{"compound": "NiSn2Te3", "space_group": "P63/mmc", "method": "r²SCAN+rVV10", "formation energy per atom [eV/atom]": -0.22}
{"compound": "α-CuGaO2", "method": "r²SCAN+rVV10", "formation energy per atom [eV/atom]": -1.55}
{"compound": "NiO2", "space_group": "Pnnm, #58", "method": "r²SCAN+U", "formation energy per atom [eV/atom]": -0.79}
{"compound": "Ti2NiGe2", "space_group": "P21/m", "method": "r2SCAN", "formation energy per atom [eV/atom]": -0.58}
{"compound": "LiNi2Fe2ScO4(BO3)2", "space_group": "Pbam, #55", "method": "r²SCAN+U", "formation energy per atom [eV/atom]": -2.21}
{"compound": "Zn3Fe2SiS8", "space_group": "Aem2", "method": "r2SCAN", "formation energy per atom [eV/atom]": -0.74}
{"compound": "NiAlSb", "space_group": "P-3m1, #164", "method": "r²SCAN+rVV10", "formation energy per atom [eV/atom]": -0.41}
{"compound": "CaV4CoInSi", "space_group": "C2/m", "method": "r2SCAN", "formation energy per atom [eV/atom]": -0.36}
{"compound": "Ge3Se4", "space_group": "C2/m", "method": "r²SCAN+rVV10", "formation energy per atom [eV/atom]": -0.14}
{"compound": "Fe2Rh", "space_group": "P-3m1, #164", "method": "r2SCAN", "formation energy per atom [eV/atom]": -0.10}
{"compound": "TiMo2N4", "space_group": "C2/m, #12", "method": "r2SCAN", "formation energy per atom [eV/atom]": -0.81}
{"compound": "CoCrZrO5", "space_group": "P2_1/c, #14", "method": "r²SCAN+U", "formation energy per atom [eV/atom]": -2.50}